DFT results

Q: What does HSE06 on r2SCAN geometries give for an O atom (bonded to 1 In and 2 Ga; 3.49 Å from the defect) at interstitial H (charge -1; as a hydroxyl; nearest metals In at 2.6 Å, Zn at 2.6 Å, Ga at 2.7 Å, In at 2.7 Å and In at 2.7 Å) in glassy InGaZnO4 (remark: such values missed their lab check; a learned potential made the glass; metals trap two of the electrons, and in HSE06 such forms are almost never as stable as charge +1)?
A: The ¹⁷O quadrupole coupling C_Q (eQV_zz/h) is -4.09 MHz.

Task: estimate the HSE06 on r2SCAN geometries result for an O atom (bonded to 3 Ga; 3.06 Å from the defect) at an O vacancy (charge 0; the missing O was bonded to 3 Ga; nearest metals Ga at 1.1 Å, Ga at 1.7 Å, Ga at 2.6 Å, Ga at 3.1 Å and Ga at 3.5 Å) in glassy Ga2O3 (remark: such values missed their lab check; a learned potential made the glass).
Answer: ¹⁷O quadrupole coupling C_Q (eQV_zz/h) 5.92 MHz

Q: What does LAK on r2SCAN geometries give for an O atom (bonded to 2 Ga and 1 Zn at 1.82 to 1.94 Å) in a-InGaZnO (In:Ga:Zn = 1:4:1) (defect-free, melt-quenched sample 1) (remark: such values missed their lab check; a learned potential made the glass)?
A: The ¹⁷O quadrupole coupling C_Q (eQV_zz/h) is 5.39 MHz.

Q: What does r2SCAN with semicore states give for an O atom (bonded to 3 In and 1 Zn at 1.94 to 2.28 Å) in a-InGaZnO (In:Ga:Zn = 4:1:1) (defect-free, melt-quenched sample 3) (remark: such values missed their lab check; a learned potential made the glass)?
A: The ¹⁷O quadrupole coupling C_Q (eQV_zz/h) is 3.59 MHz.

Task: estimate the LAK on r2SCAN geometries result for an O atom (bonded to 1 In and 2 Zn; to 2 In and 2 Zn without the defect; 2.65 Å from the defect) at an O vacancy (charge +2; the missing O was bonded to 3 In and 1 Zn; nearest metals Zn at 1.9 Å, In at 2.3 Å, In at 2.4 Å, In at 2.6 Å and In at 3.4 Å) in a-InGaZnO (In:Ga:Zn = 3:1:2) (remark: such values missed their lab check; a learned potential made the glass; includes a lasting rearrangement of the glass).
Answer: ¹⁷O quadrupole coupling C_Q (eQV_zz/h) -3.22 MHz

Task: estimate the LAK on r2SCAN geometries result for an O atom (bonded to 1 In and 3 Zn; 3.98 Å from the defect) at interstitial H (charge +1; as a hydroxyl; nearest metals In at 2.6 Å, Zn at 2.7 Å, In at 2.7 Å, Ga at 2.7 Å and In at 2.8 Å) in a-InGaZnO (In:Ga:Zn = 3:1:1) (remark: such values missed their lab check; a learned potential made the glass; the sign means little, as η is near 1).
Answer: ¹⁷O quadrupole coupling C_Q (eQV_zz/h) 2.89 MHz

Q: What does HSE06 on r2SCAN geometries give for an O atom (bonded to 2 In and 1 Ga; 3.38 Å from the defect) at interstitial H (charge -1; as H on metal; nearest metals In at 1.7 Å, Ga at 2.3 Å, In at 3.0 Å, Ga at 3.2 Å and Ga at 3.2 Å) in a-InGaO (In:Ga = 3:1) (remark: such values missed their lab check; a learned potential made the glass; the structure isn't a minimum in HSE06; usually not the lowest form at this charge; includes a lasting rearrangement of the glass)?
A: The ¹⁷O quadrupole coupling C_Q (eQV_zz/h) is 5.94 MHz.

Task: estimate the r²SCAN result for an O atom (bonded to 2 Ga and 1 Zn; 3.06 Å from the defect) at interstitial H (charge +1; as a hydroxyl; nearest metals Ga at 2.5 Å, In at 2.7 Å, Zn at 2.7 Å, In at 2.9 Å and Ga at 2.9 Å) in a-InGaZnO (In:Ga:Zn = 1:2:1) (remark: such values missed their lab check; a learned potential made the glass).
Answer: ¹⁷O quadrupole coupling C_Q (eQV_zz/h) 5.21 MHz and asymmetry parameter η of the electric field gradient tensor 0.23

Task: estimate the HSE06 on r2SCAN geometries result for an O atom (bonded to 1 In and 2 Ga; 3.29 Å from the defect) at interstitial H (charge +1; as a hydroxyl; nearest metals In at 2.5 Å, Zn at 2.5 Å, Zn at 2.5 Å, Ga at 2.9 Å and In at 3.2 Å) in a-InGaZnO (In:Ga:Zn = 1:1:2) (remark: such values missed their lab check; a learned potential made the glass).
Answer: ¹⁷O quadrupole coupling C_Q (eQV_zz/h) 5.31 MHz

Q: What does LAK on r2SCAN geometries give for an O atom (of a hydroxyl; neighbours In at 2.24 Å (which has 5 O), In at 2.35 Å (6 O), In at 2.48 Å (4 O); H at 0.968 Å; 0.97 Å from the defect) at interstitial H (charge -1; as a hydroxyl; nearest metals In at 2.7 Å, In at 2.8 Å, In at 2.9 Å, Ga at 2.9 Å and Ga at 2.9 Å) in amorphous In-Ga-Zn oxide (In:Ga:Zn = 2:1:1) (remark: such values missed their lab check; a learned potential made the glass; metals trap two of the electrons, and in HSE06 such forms are almost never as stable as charge +1; includes a lasting rearrangement of the glass)?
A: The ¹⁷O quadrupole coupling C_Q (eQV_zz/h) is -6.55 MHz and the asymmetry parameter η of the electric field gradient tensor is 0.60.

Task: estimate the HSE06 on r2SCAN geometries result for an O atom (bonded to 3 In; 3.14 Å from the defect) at interstitial H (charge -1; as a hydroxyl; nearest metals Zn at 2.5 Å, In at 2.6 Å, In at 2.6 Å, In at 3.0 Å and In at 3.3 Å) in amorphous In-Ga-Zn oxide (In:Ga:Zn = 10:1:1) (remark: such values missed their lab check; a learned potential made the glass; it may ionize in a larger cell; metals trap two of the electrons, and in HSE06 such forms are almost never as stable as charge +1).
Answer: ¹⁷O quadrupole coupling C_Q (eQV_zz/h) 3.65 MHz

Q: What does r2SCAN with semicore states give for an O atom (bonded to 1 In, 1 Ga and 1 Zn at 1.83 to 1.99 Å) in a-InGaZnO (In:Ga:Zn = 5:1:3) (defect-free, melt-quenched sample 3) (remark: such values missed their lab check; a learned potential made the glass)?
A: The ¹⁷O quadrupole coupling C_Q (eQV_zz/h) is 5.02 MHz.

Q: What does LAK on r2SCAN geometries give for an O atom (bonded to 1 In, 1 Ga and 2 Zn; 3.91 Å from the defect) at an O vacancy holding one H (charge +1; as H on metal; the missing O was bonded to 1 In and 2 Ga; nearest metals Ga at 2.0 Å, In at 2.0 Å, Ga at 2.4 Å, Ga at 3.5 Å and Zn at 3.5 Å) in a-InGaZnO (In:Ga:Zn = 2:3:1) (remark: such values missed their lab check; a learned potential made the glass)?
A: The ¹⁷O quadrupole coupling C_Q (eQV_zz/h) is 2.73 MHz.

Task: estimate the r²SCAN result for an O atom (bonded to 3 In; 2.98 Å from the defect) at interstitial H (charge +1; as a hydroxyl; nearest metals In at 2.5 Å, In at 2.7 Å, In at 2.8 Å, In at 2.8 Å and In at 2.9 Å) in a-InZnO (In:Zn = 5:1) (remark: such values missed their lab check; a learned potential made the glass).
Answer: ¹⁷O quadrupole coupling C_Q (eQV_zz/h) 3.36 MHz and asymmetry parameter η of the electric field gradient tensor 0.66

Q: What does r²SCAN give for an O atom (bonded to 3 In; 3.22 Å from the defect) at interstitial H (charge +1; as a hydroxyl; nearest metals In at 2.5 Å, In at 2.6 Å, In at 2.9 Å, In at 3.1 Å and In at 3.3 Å) in glassy In2O3 (remark: such values missed their lab check; a learned potential made the glass; the structure isn't a minimum in HSE06)?
A: The ¹⁷O quadrupole coupling C_Q (eQV_zz/h) is 5.20 MHz and the asymmetry parameter η of the electric field gradient tensor is 0.74.

Task: estimate the LAK on r2SCAN geometries result for an O atom (bonded to 3 In and 1 Zn at 1.94 to 2.23 Å) in a-InGaZnO (In:Ga:Zn = 3:2:1) (defect-free, melt-quenched sample 1) (remark: such values missed their lab check; a learned potential made the glass).
Answer: ¹⁷O quadrupole coupling C_Q (eQV_zz/h) 3.11 MHz